amorphous In-Ga oxide (In:Ga = 1:5), O atom (bonded to 1 In and 2 Ga; 2.08 Å from the defect) at an O vacancy (charge +2; the missing O was bonded to 3 Ga; nearest metals Ga at 1.9 Å, Ga at 1.9 Å, Ga at 2.0 Å, Ga at 3.5 Å and Ga at 3.6 Å); HSE06 on r2SCAN geometries (remark: such values missed their lab check; a learned potential made the glass); ¹⁷O quadrupole coupling C_Q (eQV_zz/h): 6.24 MHz
gallium zinc oxide (amorphous, 1 Ga per 5 Zn), O atom (bonded to 2 Ga and 1 Zn; 2.97 Å from the defect) at an O vacancy (charge 0; the missing O was bonded to 2 Ga and 1 Zn; nearest metals Ga at 1.6 Å, Ga at 1.8 Å, Zn at 2.5 Å, Zn at 3.0 Å and Zn at 3.4 Å); HSE06 on r2SCAN geometries (remark: such values missed their lab check; a learned potential made the glass); ¹⁷O quadrupole coupling C_Q (eQV_zz/h): -3.69 MHz